First-principles data

PET-MAD-S 1.6 (machine-learned potential) gives BiPt$_{4}$Sb$_{3}$Se$_{4}$ [Cm, #8] an atomic volume of 23 Å3/atom.
rVV10 predicts that a 2D sheet of SSeSnZn [P3m1, #156] (number of layers: 1) has an electron effective mass of 0.16 m₀.
HSE06 predicts that a neutral Zr-on-Hf antisite in Hf2ZrTiO8 [C2/m] (36-atom cell, from the pure elements) (remark: doubtful: it includes the strain energy of another functional's geometry) has a formation enthalpy of 0.4 eV.
r2SCAN+D3(BJ) predicts that PtS$_{8}$Se$_{2}$Sn$_{4}$ [Cm, #8] has an atomic volume of 23 Å3/atom.
r2SCAN gives a (101) slab of CuMg$_{3}$Rh$_{2}$ [P4/mmm, #123] (11.9 Å thick film) a N(E) within ~0.2 eV of E$_{F}$ of 0.386 states/eV per atom.
r2SCAN predicts that a (100) slab of AuBaMg$_{2}$Si [I4mm, #107] (4.5 Å thick film) (remark: doubtful) has a N(E) within ~0.2 eV of E$_{F}$ of 0.620 states/eV per atom.
PBEsol predicts that a (110) slab of Ba$_{5}$GaZn$_{4}$ [P4/mmm, #123] (5.6 Å thick film) has a surface formation energy of 0.5 J m-2.
MACE-MPA-0 (machine-learned potential) gives a (110) slab of FeNb$_{2}$Pd [P4/mmm, #123] (6.0 Å thick film) a surface formation energy of 2.0 J m-2.